DFT results

Ag2CuAl (space group P3m1) | PET-OMat-S (machine-learned potential) | C44 23.17 GPa | Poisson's ratio (Voigt–Reuss–Hill average) 0.387 | longitudinal wave velocity of the polycrystalline aggregate 4.035 km s⁻¹ | shear sound speed (polycrystalline) 1.732 km s⁻¹ | Debye temperature from elastic wave velocities 232.2 K
NbRh (space group P4/mmm) | PET-OMAD-S (machine-learned potential) | C44 95.50 GPa | Poisson's ratio (Voigt–Reuss–Hill average) 0.345 | longitudinal wave velocity of the polycrystalline aggregate 5.480 km s⁻¹ | shear sound speed (polycrystalline) 2.667 km s⁻¹ | Debye temperature from elastic wave velocities 359.3 K
NbIr3 (space group Pm-3m) | PBEsol | C44 270.4 GPa | Poisson's ratio (Voigt–Reuss–Hill average) 0.236 | longitudinal wave velocity of the polycrystalline aggregate 5.837 km s⁻¹ | shear sound speed (polycrystalline) 3.432 km s⁻¹ | Debye temperature from elastic wave velocities 463.1 K
TaZrCN (space group P4/mmm) | PET-OMAD-S (machine-learned potential) | C44 92.31 GPa | Poisson's ratio (Voigt–Reuss–Hill average) 0.278 | longitudinal wave velocity of the polycrystalline aggregate 6.476 km s⁻¹ | shear sound speed (polycrystalline) 3.590 km s⁻¹ | Debye temperature from elastic wave velocities 529.5 K
CuNiAl2 (space group Fm-3m) | PBEsol | C44 117.0 GPa | Poisson's ratio (Voigt–Reuss–Hill average) 0.310 | longitudinal wave velocity of the polycrystalline aggregate 6.377 km s⁻¹ | shear sound speed (polycrystalline) 3.347 km s⁻¹ | Debye temperature from elastic wave velocities 483.6 K
LiLaGe (space group P63mc) | PBEsol | C44 44.69 GPa | Poisson's ratio (Voigt–Reuss–Hill average) 0.219 | longitudinal wave velocity of the polycrystalline aggregate 4.478 km s⁻¹ | shear sound speed (polycrystalline) 2.687 km s⁻¹ | Debye temperature from elastic wave velocities 312.6 K
rock-salt LaS (space group Fm-3m) | r2SCAN | C44 24.76 GPa | isotropically averaged Drude plasma energy 5.827 eV | bulk resistivity × MFP, directional mean 11.30 10⁻¹⁶ Ω m² | Poisson's ratio (Voigt–Reuss–Hill average) 0.285 | longitudinal wave velocity of the polycrystalline aggregate 5.039 km s⁻¹ | shear sound speed (polycrystalline) 2.763 km s⁻¹
AlCoCu2 (space group P4mm) | MACE-MPA-0 (machine-learned potential) | C44 105.5 GPa | Poisson's ratio (Voigt–Reuss–Hill average) 0.346
NiHfGe (space group F-43m) | LDA | C44 97.59 GPa | Poisson's ratio (Voigt–Reuss–Hill average) 0.265 | longitudinal wave velocity of the polycrystalline aggregate 5.230 km s⁻¹ | shear sound speed (polycrystalline) 2.959 km s⁻¹ | Debye temperature from elastic wave velocities 391.0 K
InPt3 (space group Pm-3m), cell parameters taken from Ag3In | PBEsol | C44 49.85 GPa | Poisson's ratio (Voigt–Reuss–Hill average) 0.340 | longitudinal wave velocity of the polycrystalline aggregate 3.291 km s⁻¹ | shear sound speed (polycrystalline) 1.620 km s⁻¹ | Debye temperature from elastic wave velocities 207.7 K; vs observed: unstrained InPt3 (Cu3Au type, Pm-3m): Debye temperature 272 K (calorimetric, extrapolated to 0 K)
Al2Ru3Nb (space group P-3m1) | PET-OMAD-S (machine-learned potential) | C44 107.9 GPa | Poisson's ratio (Voigt–Reuss–Hill average) 0.282 | longitudinal wave velocity of the polycrystalline aggregate 6.403 km s⁻¹ | shear sound speed (polycrystalline) 3.530 km s⁻¹ | Debye temperature from elastic wave velocities 486.6 K
CaF2-type Ga2Pt | RPBE | C44 26.90 GPa | Poisson's ratio (Voigt–Reuss–Hill average) 0.398 | longitudinal wave velocity of the polycrystalline aggregate 3.581 km s⁻¹ | shear sound speed (polycrystalline) 1.476 km s⁻¹ | Debye temperature from elastic wave velocities 187.8 K